Relaxed structures from a DFT study of one N2 molecule in amorphous Na2Si2O5

They can include metastable forms, forms that only their symmetry keeps from distorting, and reference structures, such as a clean host or a free molecule. Many lattices were held, and may come from another functional. Learned potentials proposed many of the starting structures, and made any amorphous part.

A cell of the film with one added N2 (2 N, 24 Na, 60 O and 24 Si atoms), relaxed in r2SCAN+rVV10:
110
Lattice="11.2105 -0.1747 -0.1091 -0.1745 11.1245 -0.1094 -0.1014 -0.1019 11.551" pbc="T T T"
Si 7.435 4.901 -0.024
O 6.496 6.343 0.069
Na 9.221 8.06 0.301
Na 0.557 1.368 0.407
Si 2.067 4.418 0.614
O 1.426 10.301 0.62
Na 5.991 2.684 0.681
Na 9.863 3.546 1.109
O 5.935 8.675 1.277
O 1.255 3.304 1.396
O 7.642 4.203 1.388
O 8.521 0.17 1.501
Si 6.3 7.079 1.492
O 2.744 5.491 1.69
O 10.904 8.472 1.842
Na 3.346 1.559 1.878
Si 0.522 9.979 1.979
O 5.228 0.063 2.065
Na 0.668 6.664 2.092
O 11.059 0.042 2.247
O 7.765 7.081 2.212
O 5.183 6.333 2.383
Si 5.413 9.737 2.447
O 4.664 3.683 2.474
Si 4.083 5.14 2.6
Si 9.56 0.612 2.678
O 9.729 2.146 3.011
O 4.108 8.91 3.004
O 1.649 9.984 3.172
Na 5.473 1.817 3.528
Na 8.24 3.884 3.496
O 9.914 6.124 3.471
Na 0.813 2.942 3.621
Si 8.424 6.853 3.693
O 6.472 9.739 3.691
Si 2.776 9.058 3.838
O 2.054 7.601 4.043
O 9.053 -0.151 4.077
O 2.877 1.872 4.114
O 3.609 5.457 4.195
O 8.741 8.392 4.187
Na 10.975 8.333 4.352
Si 7.887 9.755 4.487
O 0.971 5.335 4.559
O 7.564 6.044 4.744
Si 2.317 6.187 4.841
Na 5.763 4.832 4.921
Si 10.567 5.452 4.914
O 6.966 2.763 5.035
O 9.894 4.055 5.176
Na 9.094 2.012 5.263
O 3.159 9.675 5.295
Si 3.286 1.816 5.62
O 4.886 1.388 5.883
O 10.492 6.628 5.978
O 7.626 9.877 6.042
O 0.517 9.819 6.087
Na 5.385 10.309 6.212
Si 2.006 10.251 6.324
Si 6.268 2.244 6.373
O 3.136 3.258 6.433
O 2.578 6.566 6.402
O 2.409 0.747 6.518
Na 9.793 10.632 6.593
N 0.027 2.48 6.746
Na 8.455 4.756 6.781
Na 8.408 7.717 6.854
O 5.621 3.625 7.098
N 0.586 3.183 7.402
O 7.096 1.441 7.455
Si 4.101 3.648 7.682
Na -0.012 8.072 7.731
O 2.487 9.729 7.794
Si 2.994 6.481 7.964
O 3.908 5.174 8.181
O 9.383 9.137 8.346
Na 7.352 10.429 8.343
O 3.947 7.698 8.447
O 8.033 6.262 8.528
Na 1.453 0.611 8.617
O 5.051 10.137 8.574
O 10.422 0.478 8.743
O 9.615 4.145 8.798
Si 3.73 9.312 8.763
O 3.884 2.638 8.9
O 1.681 6.411 8.891
Na 5.678 1.284 9.337
Na 5.946 5.857 9.298
Si 10.11 10.16 9.316
Na 8.171 2.454 9.389
Si 9.168 5.551 9.4
Na 10.909 2.583 9.647
O 10.511 6.578 9.618
O 0.479 9.774 9.702
O 1.712 1.918 10.256
Si 0.787 6.481 10.259
O 3.072 9.483 10.273
Si 3.21 2.408 10.429
O 6.648 3.907 10.392
O 7.307 0.418 10.603
Si 1.543 9.32 10.823
O 9.441 10.207 10.838
O 8.788 5.445 11.03
O 3.163 3.904 11.148
O 4.22 1.456 11.197
O 1.317 7.74 11.153
Na 5.152 10.603 11.248
O 9.558 1.733 11.296
O 0.883 5.221 11.27
Si 8.672 0.408 11.431

A cell of the film with one added N2 (2 N, 24 Na, 60 O and 24 Si atoms), relaxed in r2SCAN+rVV10:
110
Lattice="11.2105 -0.1747 -0.1091 -0.1745 11.1245 -0.1094 -0.1014 -0.1019 11.551" pbc="T T T"
Si 7.408 4.765 -0.032
O 6.475 6.203 0.097
Na 0.563 1.413 0.401
Si 2.051 4.449 0.63
O 1.419 10.338 0.61
Na 5.996 2.559 0.757
Na 9.005 8.71 0.859
Na 9.88 3.575 1.086
O 5.951 8.594 1.266
O 1.233 3.339 1.409
O 7.632 4.098 1.393
O 8.665 0.059 1.473
Si 6.313 6.992 1.495
O 2.748 5.507 1.71
Na 3.299 1.614 1.888
O 5.251 0.016 2.025
Na 0.636 6.715 2.036
O 10.957 8.578 1.997
Si 0.622 10.055 2.037
O 7.775 7.042 2.229
O 11.174 0.132 2.305
O 5.207 6.283 2.424
Si 5.459 9.695 2.414
O 4.634 3.652 2.478
Si 4.076 5.115 2.619
Si 9.625 0.595 2.689
O 9.67 2.134 3.004
O 4.206 8.871 3.073
O 1.819 10.063 3.149
Na 8.23 3.84 3.5
O 9.916 6.061 3.471
Na 5.405 1.788 3.564
Na 0.747 2.99 3.637
O 6.574 9.748 3.6
Si 8.434 6.793 3.713
Si 2.855 9.071 3.863
O 2.092 7.634 4.043
O 8.976 10.912 3.966
O 2.838 1.968 4.103
O 3.618 5.453 4.217
O 8.747 8.335 4.217
Na 10.991 8.242 4.355
O 0.994 5.367 4.521
Si 7.926 9.729 4.476
O 7.584 5.97 4.756
Si 2.331 6.211 4.836
Na 5.75 4.842 4.931
Si 10.598 5.384 4.908
O 6.92 2.749 5.054
O 10.015 3.941 5.156
Na 9.058 1.975 5.298
O 3.21 9.69 5.328
Si 3.184 1.864 5.62
O 4.785 1.43 5.907
O 10.45 6.541 5.984
O 7.623 9.897 6.018
O 0.56 9.696 6.064
Si 2.006 10.246 6.313
Na 5.386 10.376 6.277
O 2.266 0.759 6.425
Si 6.181 2.274 6.388
O 2.546 6.586 6.405
O 2.984 3.263 6.502
Na 9.848 10.527 6.498
Na 8.547 4.716 6.727
Na 8.371 7.676 6.886
O 5.515 3.665 7.069
O 7 1.477 7.48
Si 4.007 3.672 7.693
Na -0.028 7.994 7.718
O 2.512 9.853 7.808
Si 2.97 6.535 7.967
O 3.839 5.199 8.208
O 9.421 9.132 8.289
Na 7.364 10.538 8.31
O 3.935 7.763 8.387
O 8.018 6.12 8.475
O 10.419 0.486 8.602
Na 1.467 0.684 8.559
O 5.039 10.215 8.639
O 9.657 4.077 8.702
Si 3.727 9.364 8.774
O 3.865 2.662 8.922
O 1.67 6.507 8.919
Si 10.143 10.185 9.231
Na 5.943 5.672 9.251
Na 5.724 1.46 9.442
Na 8.208 2.451 9.354
Si 9.168 5.444 9.36
Na 10.925 2.54 9.504
N 6.866 8.234 9.523
O 10.47 6.508 9.582
O 0.509 9.838 9.655
O 1.687 1.944 10.24
Si 0.738 6.512 10.269
O 3.056 9.449 10.286
Si 3.183 2.428 10.444
O 6.584 3.759 10.41
N 7.399 8.408 10.483
O 7.316 0.436 10.65
Si 1.514 9.35 10.813
O 9.498 10.277 10.756
O 8.76 5.239 10.963
O 4.172 1.467 11.227
O 3.135 3.924 11.157
O 1.196 7.793 11.172
Na 5.106 10.613 11.196
O 9.581 1.768 11.269
O 0.879 5.27 11.296
Si 8.72 0.434 11.406

A cell of the film with one added N2 (2 N, 24 Na, 60 O and 24 Si atoms), relaxed in r2SCAN+rVV10:
110
Lattice="11.2105 -0.1747 -0.1091 -0.1745 11.1245 -0.1094 -0.1014 -0.1019 11.551" pbc="T T T"
Si 7.364 4.787 0.021
O 6.541 6.286 0.161
Na 0.575 1.362 0.305
Na 9.386 8.048 0.315
Si 2.162 4.331 0.504
O 1.444 10.266 0.608
Na 5.868 2.594 0.686
Na 9.696 3.36 1.043
N 10.593 6.022 1.171
O 1.368 3.22 1.299
O 6.005 8.614 1.331
O 7.565 4.08 1.433
O 8.612 0.149 1.477
O 2.811 5.434 1.579
Si 6.323 7.011 1.587
Na 1.597 7.273 1.769
Na 3.271 1.581 1.927
N 10.883 5.225 1.893
O 5.273 0.033 2.046
O 11.017 8.516 1.973
Si 0.6 10.044 2.034
O 11.137 0.107 2.256
O 5.158 6.273 2.429
O 7.713 6.974 2.428
O 4.648 3.603 2.483
Si 5.469 9.719 2.455
Si 4.07 5.058 2.583
Si 9.609 0.616 2.681
O 9.715 2.152 3.016
O 4.164 8.88 3.007
O 1.799 10.057 3.156
Na 5.55 1.794 3.522
Na 8.317 3.888 3.547
Na 0.746 3.097 3.557
O 6.505 9.774 3.714
O 9.711 6.048 3.831
Si 2.857 9.086 3.873
Si 8.293 6.855 3.959
O 2.12 7.624 4.034
O 9.115 -0.168 4.065
O 2.724 1.96 4.118
O 3.509 5.369 4.142
Na 10.973 8.134 4.337
O 8.723 8.403 4.323
Si 7.905 9.802 4.53
O 0.91 5.414 4.691
Si 2.305 6.19 4.84
Na 5.674 4.855 4.929
O 6.943 2.802 5.067
O 7.365 6.196 5.055
Si 10.527 5.378 5.161
O 3.259 9.69 5.32
Na 9.05 1.953 5.374
O 9.954 3.925 5.377
Si 3.158 1.86 5.611
O 4.783 1.47 5.833
O 0.611 9.652 6.043
O 7.644 10.027 6.069
O 10.421 6.525 6.247
Si 2.05 10.209 6.32
Na 5.413 10.435 6.282
Si 6.162 2.308 6.37
O 2.695 6.586 6.366
O 2.325 0.716 6.47
O 2.957 3.244 6.516
Na 9.888 10.459 6.517
Na 8.331 4.72 6.838
O 5.485 3.704 7.037
Na 8.341 7.655 6.96
O 6.939 1.489 7.478
Si 3.996 3.634 7.701
Na 0.022 8.072 7.772
O 2.557 9.752 7.802
Si 2.983 6.497 7.949
O 3.743 5.12 8.293
O 9.404 9.082 8.334
Na 7.395 10.453 8.331
O 3.988 7.663 8.455
O 10.446 0.419 8.626
Na 1.475 0.6 8.568
O 7.958 6.219 8.634
O 5.108 10.088 8.621
O 9.561 4.097 8.736
O 1.602 6.587 8.777
Si 3.776 9.276 8.775
O 3.935 2.549 8.872
Si 10.135 10.133 9.265
Na 5.681 1.223 9.373
Na 8.113 2.462 9.408
Na 10.913 2.541 9.415
Si 9.12 5.462 9.421
Na 5.874 5.806 9.365
O 10.46 6.487 9.701
O 0.514 9.77 9.665
O 1.706 1.959 10.159
Si 0.786 6.447 10.19
O 3.091 9.406 10.279
Si 3.236 2.313 10.385
O 6.518 3.826 10.449
O 7.323 0.344 10.606
Si 1.552 9.301 10.798
O 9.494 10.175 10.798
O 1.108 5.118 11.022
O 8.739 5.207 11.027
O 4.16 1.275 11.147
O 1.281 7.714 11.128
O 9.583 1.675 11.17
O 3.33 3.776 11.151
Na 5.187 10.505 11.237
Si 8.707 0.358 11.394

A cell of the film with one added N2 (2 N, 24 Na, 60 O and 24 Si atoms), relaxed in r2SCAN+rVV10:
110
Lattice="11.2105 -0.1747 -0.1091 -0.1745 11.1245 -0.1094 -0.1014 -0.1019 11.551" pbc="T T T"
Si 7.275 5.038 -0.028
O 6.414 6.511 0.03
Na 0.604 1.569 0.372
Na 9.147 8.21 0.367
Si 2.337 4.414 0.586
O 1.359 10.337 0.588
Na 5.589 3.008 0.697
Na 9.294 3.413 0.936
O 5.944 8.81 1.241
O 8.321 10.955 1.203
O 1.952 3.091 1.356
O 7.337 4.362 1.409
Si 6.302 7.23 1.471
O 2.824 5.568 1.695
Na 3.264 1.137 1.774
O 10.845 8.582 1.897
O 5.319 0.171 1.991
Na 0.545 6.694 2.024
Si 0.433 10.109 1.969
O 10.95 0.18 2.169
O 7.769 7.179 2.185
N 11.096 4.011 2.362
O 5.175 6.581 2.418
Si 5.386 9.84 2.41
Si 9.345 0.499 2.531
Si 4.121 5.397 2.702
O 9.047 2.02 2.786
O 4.678 3.927 2.785
O 3.986 9.098 2.859
O 1.581 10.195 3.146
N -0.074 3.36 3.221
Na 5.57 1.864 3.442
Na 8.045 3.925 3.507
O 9.844 6.159 3.549
Na 2.338 3.437 3.629
Si 8.323 6.827 3.7
O 6.361 9.737 3.722
Si 2.699 9.226 3.773
O 8.854 10.83 3.856
O 1.95 7.778 3.993
O 3.352 1.559 4.136
O 3.536 5.715 4.261
O 8.579 8.323 4.329
Na 10.843 8.349 4.339
Si 7.795 9.745 4.498
O 7.41 5.942 4.629
O 0.937 5.499 4.674
Na 5.669 4.679 4.934
Si 2.226 6.437 4.894
Si 10.496 5.474 4.993
Na 9.103 2.004 5.101
O 6.928 2.64 5.052
O 9.859 4.052 5.239
O 3.161 9.72 5.255
Si 3.456 1.639 5.694
O 7.57 9.992 6.04
O 10.355 6.624 6.069
O 0.549 9.723 6.08
Na 5.328 10.143 6.212
O 4.971 1.248 6.256
O 3.21 3.185 6.291
Si 2.011 10.211 6.338
O 2.372 0.719 6.52
Si 6.352 2.206 6.469
O 2.467 6.83 6.456
Na 9.828 10.581 6.502
Na 8.484 4.644 6.933
Na 8.406 7.673 6.856
O 5.669 3.645 7.075
O 7.279 1.57 7.573
Si 4.122 3.65 7.569
Na 0.032 7.984 7.754
O 2.56 9.708 7.79
O 3.852 5.189 7.973
Si 2.957 6.518 7.973
O 9.445 9.088 8.205
Na 7.411 10.451 8.287
O 3.961 7.659 8.535
O 10.598 0.379 8.619
O 8.06 6.283 8.6
O 5.092 10.076 8.62
Na 1.615 0.597 8.696
O 3.906 2.665 8.803
Si 3.756 9.282 8.816
O 9.582 4.132 8.929
O 1.689 6.379 8.956
Na 5.906 5.944 9.202
Si 10.195 10.075 9.188
Na 5.638 1.202 9.251
Na 10.86 2.46 9.367
Na 8.06 2.52 9.512
Si 9.158 5.553 9.504
O 0.525 9.636 9.655
O 10.537 6.515 9.769
O 1.699 2.177 10.142
Si 3.236 2.514 10.339
O 3.07 9.471 10.312
O 6.53 4.033 10.379
Si 0.83 6.414 10.354
O 7.33 0.35 10.463
O 9.466 10.106 10.671
Si 1.537 9.27 10.851
O 3.406 4.039 11.03
O 4.16 1.456 11.089
O 8.703 5.456 11.117
O 9.561 1.601 11.236
O 1.345 7.696 11.246
Na 5.232 10.642 11.21
Si 8.681 0.26 11.296
O 1.011 5.138 11.34

A cell of the film with one added N2 (2 N, 24 Na, 60 O and 24 Si atoms), relaxed in r2SCAN+rVV10:
110
Lattice="11.2105 -0.1747 -0.1091 -0.1745 11.1245 -0.1094 -0.1014 -0.1019 11.551" pbc="T T T"
Si 7.282 5.022 -0.029
O 6.437 6.504 0.034
Na 0.603 1.561 0.351
Na 9.078 8.37 0.492
Si 2.327 4.404 0.585
O 1.362 10.326 0.595
Na 5.581 3.014 0.677
Na 9.288 3.4 0.944
O 8.348 10.942 1.202
O 5.963 8.794 1.25
O 1.938 3.081 1.353
O 7.333 4.352 1.413
Si 6.308 7.21 1.48
O 2.811 5.558 1.696
Na 3.267 1.132 1.774
O 10.845 8.598 1.932
O 5.316 0.151 1.985
Na 0.532 6.705 2.02
Si 0.45 10.115 1.986
O 10.97 0.19 2.179
O 7.768 7.168 2.209
N 11.079 4.033 2.358
O 5.172 6.559 2.413
Si 5.393 9.825 2.413
Si 9.361 0.495 2.536
Si 4.112 5.382 2.698
O 9.049 2.012 2.789
O 4.667 3.91 2.774
O 4.001 9.074 2.872
N -0.076 3.379 3.212
O 1.607 10.196 3.152
Na 5.584 1.858 3.417
Na 8.053 3.916 3.513
Na 2.336 3.41 3.619
O 9.846 6.158 3.57
Si 8.324 6.818 3.724
O 6.372 9.738 3.723
Si 2.712 9.213 3.781
O 8.87 10.817 3.855
O 1.953 7.769 3.996
O 3.367 1.546 4.136
O 3.534 5.701 4.258
O 8.575 8.316 4.351
Na 10.845 8.328 4.358
Si 7.801 9.745 4.505
O 0.936 5.491 4.688
O 7.412 5.929 4.651
Na 5.665 4.67 4.927
Si 2.227 6.427 4.896
O 6.924 2.626 5.047
Si 10.497 5.463 5.01
Na 9.102 2 5.111
O 9.856 4.043 5.245
O 3.172 9.703 5.265
Si 3.463 1.628 5.694
O 7.575 10.008 6.043
O 10.352 6.61 6.09
O 0.558 9.708 6.085
Na 5.332 10.135 6.219
O 4.973 1.236 6.266
O 3.212 3.173 6.292
Si 2.019 10.199 6.344
O 2.375 0.708 6.516
Si 6.354 2.197 6.467
O 2.476 6.825 6.456
Na 9.842 10.583 6.498
Na 8.448 4.654 6.919
Na 8.409 7.673 6.885
O 5.671 3.638 7.069
O 7.283 1.569 7.573
Si 4.125 3.644 7.567
Na 0.032 7.978 7.763
O 2.567 9.705 7.799
O 3.854 5.181 7.973
Si 2.963 6.514 7.974
O 9.451 9.095 8.203
Na 7.413 10.455 8.291
O 3.973 7.653 8.531
O 10.609 0.384 8.616
O 8.044 6.285 8.613
O 5.096 10.073 8.637
Na 1.623 0.601 8.692
O 3.911 2.662 8.805
Si 3.761 9.273 8.825
O 9.567 4.131 8.888
O 1.699 6.382 8.961
Na 5.893 5.957 9.227
Si 10.204 10.081 9.184
Na 5.643 1.214 9.25
Na 10.862 2.481 9.343
Na 8.057 2.537 9.504
Si 9.153 5.543 9.493
O 10.537 6.496 9.746
O 0.529 9.637 9.658
O 1.696 2.186 10.131
Si 3.234 2.512 10.337
O 3.07 9.448 10.321
O 6.514 4.025 10.384
Si 0.824 6.405 10.35
O 7.328 0.355 10.473
O 9.472 10.119 10.665
Si 1.534 9.259 10.856
O 3.407 4.032 11.038
O 4.15 1.447 11.088
O 8.715 5.405 11.108
O 9.562 1.61 11.23
Na 5.227 10.642 11.204
Si 8.686 0.27 11.293
O 1.008 5.126 11.331
O 1.325 7.687 11.251

A cell of the film with one added N2 (2 N, 24 Na, 60 O and 24 Si atoms), relaxed in r2SCAN+rVV10:
110
Lattice="11.2105 -0.1747 -0.1091 -0.1745 11.1245 -0.1094 -0.1014 -0.1019 11.551" pbc="T T T"
Si 7.39 4.975 -0.077
O 6.452 6.418 -0.002
Na 9.203 8.172 0.218
Na 0.511 1.521 0.396
Si 2.092 4.502 0.552
O 1.411 10.395 0.582
Na 5.761 2.926 0.656
Na 9.767 3.558 1.106
O 5.941 8.746 1.202
O 8.475 0.1 1.338
O 7.534 4.292 1.348
O 1.292 3.406 1.365
Si 6.307 7.158 1.422
O 2.734 5.614 1.626
Na 3.279 1.108 1.772
O 10.873 8.555 1.793
Si 0.457 10.083 1.928
O 5.299 0.114 2.005
Na 0.583 6.717 2.017
O 7.772 7.144 2.136
O 10.972 0.133 2.176
O 5.179 6.468 2.348
Si 5.392 9.771 2.383
O 4.573 3.827 2.509
Si 9.419 0.629 2.559
Si 4.064 5.312 2.562
O 4.002 9.009 2.831
O 9.403 2.161 2.884
O 1.591 10.122 3.126
Na 5.464 1.908 3.411
O 9.88 6.133 3.434
Na 1.915 3.449 3.511
Na 8.146 3.95 3.456
Si 8.386 6.863 3.634
Si 2.717 9.153 3.741
O 6.375 9.668 3.686
O 8.95 -0.175 3.945
O 1.969 7.706 3.952
O 3.213 1.693 4.095
O 3.542 5.6 4.153
O 8.689 8.388 4.177
Na 10.919 8.355 4.292
Si 7.823 9.752 4.434
O 0.953 5.418 4.556
O 7.492 6.039 4.639
Si 2.255 6.34 4.811
N 0.441 2.203 4.898
Na 5.687 4.847 4.88
Si 10.521 5.46 4.891
O 6.829 2.817 4.973
Na 8.918 2.055 5.163
O 9.85 4.07 5.178
O 3.175 9.675 5.213
N -0.023 1.479 5.601
Si 3.407 1.705 5.648
O 10.43 6.651 5.94
O 0.556 9.748 6.046
O 7.597 9.928 5.989
O 4.955 1.317 6.107
Na 5.353 10.202 6.155
Si 2.035 10.19 6.296
Si 6.29 2.308 6.384
O 3.119 3.189 6.363
O 2.551 6.737 6.361
O 2.444 0.685 6.499
Na 9.809 10.625 6.493
Na 8.496 4.768 6.822
Na 8.41 7.757 6.817
O 5.581 3.677 7.088
O 7.272 1.633 7.42
Si 4.045 3.658 7.624
Na -0.01 8.071 7.673
O 2.541 9.663 7.748
Si 2.96 6.555 7.923
O 3.778 5.182 8.08
Na 7.403 10.529 8.238
O 9.426 9.177 8.253
O 8.03 6.325 8.516
O 3.989 7.684 8.475
O 5.086 10.142 8.541
O 10.496 0.508 8.611
Na 1.519 0.655 8.578
O 9.661 4.246 8.798
O 1.634 6.537 8.835
Si 3.773 9.313 8.758
O 3.85 2.667 8.863
Na 5.915 5.901 9.206
Si 10.163 10.208 9.209
Na 5.683 1.342 9.265
Na 8.173 2.57 9.374
Na 10.902 2.584 9.444
Si 9.17 5.634 9.399
O 0.527 9.823 9.634
O 10.487 6.688 9.65
O 1.682 2.003 10.224
Si 0.779 6.578 10.232
O 6.607 3.983 10.334
O 3.097 9.537 10.255
O 7.34 0.439 10.435
Si 3.191 2.45 10.4
O 9.487 10.262 10.721
Si 1.557 9.393 10.792
O 8.76 5.504 11.018
O 3.209 3.951 11.123
O 1.327 7.818 11.143
O 4.186 1.465 11.152
O 9.537 1.781 11.212
O 0.92 5.29 11.192
Na 5.265 10.658 11.191
Si 8.677 0.433 11.303
